DFT results

adsorbate-free Si(100) with tilted dimers in a p(2×2) arrangement, band of the Hf-N stretch of N bonded to two C and Hf (mixed with the rock of CH3 bonded to C; skeletal bend at N bonded to two C and Hf; 2 modes per cell) at the reacting site after the step Hf(NEtMe)4 → Hf(NEtMe)3* + NEtMe*, 1.2 nm² cell
functional: PBEsol
remark: not checked against measurements; the product may have lower forms; rough, from few k-points
IR intensity per cell summed over both in-plane directions: 74 km/mol

orthorhombic SrPdIn<sub>4</sub> intermetallic in #63, r2SCAN structure, axes a < c < b
functional: LAK + Boltzmann transport with a constant mean free path
remark: the same calculation in r2SCAN missed its lab check; a component's sign depends on the scattering that is assumed
low-field ordinary Hall constant at 295 K for a field applied along the a direction (positive if hole-like): 1.25 ×10⁻¹⁰ m³/C
ordinary low-field Hall coefficient R<sub>H</sub> for B ∥ b at 295 K (negative for electrons): 1.07 ×10⁻¹⁰ m³/C
normal Hall coefficient at 295 K in a weak magnetic field parallel to c (negative for n-type conduction): 1.76 ×10⁻¹⁰ m³/C
direction-averaged ordinary low-field Hall coefficient R<sub>H</sub> at 295 K (negative for electrons): 1.36 ×10⁻¹⁰ m³/C

gaseous WBr2, name: tungsten dibromide
functional: ωB97X-D3(BJ)
W partial atomic charge (Hirshfeld): 0.33 e
Hirshfeld partial charge on each bromine atom: -0.16 e
W Hirshfeld spin population: 3.74
Hirshfeld spin density on each bromine atom: 0.13

C6H6 adsorbed on Si-terminated C49-TiSi2(021) (axes a < c < b)
functional: r2SCAN+rVV10//rev-vdW-DF2
remark: the same calculation in rev-vdW-DF2 missed its lab check
chemisorption or physisorption energy (negative if bound): -0.51 eV
ΔE<sub>f</sub> [CH<sub>4</sub>(g)/H<sub>2</sub>(g) reference]: 6.76 eV

CH<sub>3</sub>C(C)C(CH)O* → CH<sub>3</sub>C(C)CO* + CH* on Ru(0001)
functional: rev-vdW-DF2
remark: this method missed its lab check
E<sub>TS</sub> − E<sub>IS</sub>, with the adsorbed reactant as initial state: 0.42 eV

Ge(110) surface with all other surface sites capped by H, reaction CH3* + H* → CH4(g) (recombinative desorption) at two bonded surface atoms (Ge-CH3 and Sn-H), 1.36 nm² cell
functional: r2SCAN+rVV10
remark: not checked against measurements; the surface rearranged as it relaxed
reaction energy including product desorption: 0.56 eV
surface reaction energy excluding product desorption: 0.41 eV
product desorption energy: 0.15 eV

P6_3mc ZnO with a substitutional Ta_Zn concentration of 8.8×10²⁰ cm⁻³ (2.08% of Zn sites), periodic array of neutral dopants, at the undoped r2SCAN lattice, site symmetry 3m, no spin-orbit coupling
functional: LAK on r2SCAN geometries
remark: not checked against measurements
average energy of the resonant Ta d level in the conduction band (VBM = 0): 4.14 eV
lower edge of the Ta d level in the conduction band relative to the VBM: 3.77 eV
E<sub>max</sub>(Ta d level in CB) − E<sub>v</sub>: 4.56 eV
occupancy of the Ta d level in the conduction band: 0.0 %
Ta weight (Ta d level in CB): 46 %

gaseous SnCl4(OH2)⁻, doublet, in loosely held pieces, anion of: aquatetrachlorotin
functional: ωB97X-D3(BJ)
Sn partial atomic charge (Hirshfeld): 0.36 e
least positive Hirshfeld partial charge among the chlorine atoms: -0.35 e
most positive Hirshfeld charge on a single Cl atom: -0.27 e
Sn Hirshfeld spin population: 0.42
minimum Cl atomic spin population (Hirshfeld): 0.07
maximum Hirshfeld spin population on a single Cl atom: 0.22

Al(CH<sub>2</sub>CHCH<sub>2</sub>)I(a) → AlI(a) + CH<sub>2</sub>CHCH<sub>2</sub>(a), NiAl(110), Al/Ni termination
functional: optB88-vdW//rev-vdW-DF2
remark: this method puts whole depositions too far uphill
ΔE<sub>rxn</sub> (species adsorbed separately): 0.36 eV

cubic boron nitride in #216, hydrogen interstitial (H<sub>i</sub>), in its lowest form at each charge
functional: r²SCAN
remark: not checked against measurements
E(+/0) - E<sub>VBM</sub>: 3.25 eV
pressure coefficient of ε(+1/0) − E<sub>V</sub>: 6 meV/GPa
linear pressure coefficient of E<sub>CBM</sub> − ε(+1/0): -3 meV/GPa

interstitial boron in the (112)[1-10] symmetrical tilt boundary of θ-phase CuAl<sub>2</sub>, 1.21 solute atoms per nm²
functional: r²SCAN
remark: not checked against measurements; may include another fault beside the boundary; a lower structure may exist; the solute's site lies off the boundary plane; the functionals disagree on the sign
ΔE<sub>seg</sub>, most stable site, referenced to the like site in bulk CuAl<sub>2</sub> (negative for binding): -0.01 eV

reaction Ru(chd)(CO)* → Ru(CO)* + chd* on Al-terminated RuAl(100), chd: 1,3-cyclohexadiene
functional: r2SCAN+rVV10//rev-vdW-DF2
remark: this method puts whole depositions too far uphill
ΔE<sub>rxn</sub> (species adsorbed separately): 1.11 eV

cluster of 6 Rh atoms on the bare TiN(100) surface, lowest flat-lying form
functional: r2SCAN+rVV10
d<sub>min</sub>(Rh-Rh) in the cluster: 2.52 Å
d<sub>min</sub> to surface N: 1.96 Å
cluster charge by Bader (QTAIM) partitioning: -1.79 e
net Hirshfeld spin moment of the cluster: 0.0 Bohr magnetons
energy to detach the cluster from the support with its shape held frozen (positive if bound): 13.45 eV

isolated system of one neutral titanium atom and one neutral germanium atom, lowest electronic state found, spin-unrestricted
functional: scalar-relativistic r2SCAN
⟨S²⟩ at 2 Å: 6.06
⟨S²⟩ at 2.2 Å: 6.02

perovskite phase of CaZrO<sub>3</sub>, (110) film at -2% biaxial strain, space group Pnma, pseudocubic axes a ≤ b
functional: PBEsol on r2SCAN+rVV10 geometries
remark: not checked against measurements
⟨Z*<sub>aa</sub>⟩ of O: -2.76 e
mean Born effective charge Z*<sub>bb</sub> of O: -2.76 e
mean cc component of the Born effective charge tensor of O: -2.70 e

vacant Cu site on the (20-1) surface of C2/m-phase CuAl with mixed Al/Cu termination, ideal cut, cell with β = 125°
functional: r²SCAN
remark: not checked against measurements; a lower form of the defect may exist; another, rearranged cut of this plane is lower; this ideal face wouldn't be stable in equilibrium
effective formation energy for the stoichiometric composition of the bulk at 300 °C, relative to that bulk: 0.29 eV

C2 on the Al/Co-terminated (110) surface of CoAl
functional: rev-vdW-DF2
remark: this method missed its lab check; the program warned about an electronic state
ΔE<sub>f</sub> [CH<sub>4</sub>(g)/H<sub>2</sub>(g) reference]: 3.45 eV

gaseous ReO2, name: rhenium dioxide
functional: B2GP-PLYP-D3(BJ)//ωB97X-D3(BJ)
remark: not checked against measurements; a ground state's spin is unsure
adiabatic ionization energy: 8.96 eV

isolated system of one neutral nickel atom and one neutral niobium atom, lowest electronic state found
functional: scalar-relativistic r2SCAN
energy spacing of the two most stable electronic configurations identified at an interatomic distance of 0.9 Å: 0.24 eV
energy spacing of the two most stable electronic configurations identified at an interatomic distance of 1 Å: 0.02 eV
energy spacing of the two most stable electronic configurations identified at an interatomic distance of 1.1 Å: 0.19 eV
energy spacing of the two most stable electronic configurations identified at an interatomic distance of 1.2 Å: 0.26 eV
energy spacing of the two most stable electronic configurations identified at an interatomic distance of 1.3 Å: 0.16 eV
energy spacing of the two most stable electronic configurations identified at an interatomic distance of 1.4 Å: 0.08 eV

Lu-doped monoclinic HfO<sub>2</sub> (P21/c) with Lu on 6.25% of cation sites and charge-compensating vacancies on 1.56% of O sites, stress-free, one quasi-random Hf30Lu2O63 cell
functional: r2SCAN+rVV10
effective coordination number of lutetium: 6.3
mean bond length of lutetium atoms: 2.199 Å
effective coordination number of hafnium: 6.7
mean bond length of hafnium atoms: 2.124 Å
effective coordination number of oxygen: 3.4
mean bond length of oxygen atoms: 2.129 Å

β-silicon nitride, tantalum interstitial (Ta<sub>i</sub>), charge +2, spin 3/2, about S6 symmetry, nucleus: Si with 4 N at 1.72 to 1.74 Å, 4.55 Å from the atom with the most spin, mean of 6 alike
functional: DD-PBE0 on HSE06 geometries
spin density integrated over the atom's Voronoi cell: 0.002 electrons

reaction Ru(CO)4(g) + 3 [AlH(CH3)2]2(g) → RuAl6(s) + 4 CO(g) + 3 H2(g) + 12 CH3(g)
functional: r2SCAN+rVV10//rev-vdW-DF2
remark: this method missed its lab check, putting depositions too far uphill
electronic contribution to the reaction energy: 21.31 eV
reaction Gibbs energy at 200 °C with all gaseous species at partial pressures of 1 bar: 10.35 eV
reaction Gibbs energy at 300 °C with all gaseous species at partial pressures of 1 bar: 8.37 eV
reaction Gibbs energy at 400 °C with all gaseous species at partial pressures of 1 bar: 6.40 eV

reaction Rh(MeCp)* + H* → Rh* + MeCpH* on Rh(211), MeCpH: 1-methylcyclopentadiene
functional: harmonic transition-state theory on RPBE//rev-vdW-DF2
remark: the saddle is only one stage's, and another may be higher; the barrier may be too low, as DFT didn't follow the whole path; DFT didn't follow the whole path
log10(k<sub>f</sub>/s⁻¹) at 200 °C, per site at unit coverages: -6.1
log10(k<sub>f</sub>/s⁻¹) at 300 °C, per site at unit coverages: -2.9
log10(k<sub>f</sub>/s⁻¹) at 400 °C, per site at unit coverages: -0.7
log10 of the reverse rate coefficient in s⁻¹ per surface site at 300 °C, for unit coverages of the reacting species: 1.0

wurtzite CoO(0001) with 5.7 bridging OH per nm² (a model of native cobalt oxide), bis(ethylcyclopentadienyl)ruthenium adsorbed on a full inhibitor layer of butanethiol (bound by BuSH + OH* → C4H9S* + H2O; 5.7 per nm²), 1.40 nm² cell, gas at 10 Pa
functional: transition-state theory on HSE06-D3(BJ)//r2SCAN+rVV10
remark: not checked against measurements; with estimated vibrations
log₁₀ of the equilibrium fractional surface coverage of the undissociated molecule at 250 °C, reactions excluded: -10.7

monoclinic HfO2 in P21/c, interstitial Ta, charge -1
functional: r²SCAN
atoms-in-molecules (AIM) charge of one hafnium atom 4.9 Å from the defect's center: 2.62 e

bixbyite In2O3 in Ia-3, Si on In's site next to interstitial O, charge +1, on the In site with 6 O at 2.13 to 2.23 Å, atom: O with 1 O at 1.48 Å and 1 Si at 1.73 Å, part of the defect
functional: PBEsol ΔSCF on r2SCAN geometries
remark: such values missed their lab check
O 1s BE shift vs. pristine crystal: 2.62 eV

am-Al<sub>2</sub>O<sub>3</sub> with a surface OH concentration of 7.2 per nm², surface O atom (bonded to 3 Al; accepting an H bond from O; 2.9 Å below the adsorbate-free surface's top heavy atom) beside intact adsorbed AlMe3, coverage 0.90 per nm²
functional: r2SCAN on r2SCAN+rVV10 geometries
remark: one small patch, and a learned potential made the glass; the surface is metastable, as it has a lower form; at best metastable, as a reacted form is lower; a bond of the surface opens
Bader effective charge of oxygen in the ground state: -1.63 e
final-state Bader charge of O, including the core-hole charge: -0.94 e

rock-salt ScP in Fm-3m, r2SCAN structure
functional: r²SCAN
ballistic-limit conductance per cross-sectional area, current crossing the (001) plane: 0.149 ×10¹⁵ S/m²
ballistic-limit conductance per cross-sectional area, current crossing the (110) plane: 0.152 ×10¹⁵ S/m²
ballistic-limit conductance per cross-sectional area, current crossing the (111) plane: 0.156 ×10¹⁵ S/m²

gaseous MoCp2(OMe), name: bis(cyclopentadienyl)(methoxo)molybdenum
functional: binary-encounter-Bethe (BEB) theory on Hartree-Fock orbitals with an ωB97M-V threshold
remark: not checked against measurements; Hartree-Fock's electronic state may differ from DFT's
Maxwellian-averaged ionization rate coefficient at an electron temperature of 2 eV: 1.7e-15 m³/s
Maxwellian-averaged ionization rate coefficient at an electron temperature of 3 eV: 9.7e-15 m³/s
Maxwellian-averaged ionization rate coefficient at an electron temperature of 5 eV: 4.9e-14 m³/s
Maxwellian-averaged ionization rate coefficient at an electron temperature of 10 eV: 2.3e-13 m³/s

gas-phase reaction Cu(OEt) → CuH + MeCHO
functional: PBE0-D3(BJ)
remark: not checked against measurements
ΔH<sub>rxn</sub> at 298 K: 54.9 kJ mol⁻¹
reaction entropy at 298 K and 1 bar: 139 J/(mol K)

gas-phase dissociation HfCp(NH2) → Hf(NH2) + Cp
functional: B2GP-PLYP-D3(BJ)//ωB97X-D3(BJ)
remark: not checked against measurements
bond dissociation energy (BDE) at 0 K: 4.42 eV

amorphous Co80Si20, melt-quenched, begun with parallel moments, atoms at rest, two spin channels in parallel
functional: r2SCAN + Kubo-Greenwood on PBEsol geometries
remark: the same calculation in PBEsol missed its lab check on glasses; spin mixing could raise it; this functional tends to overestimate metals' moments; a learned potential made the glass
residual resistivity: 105 μΩ cm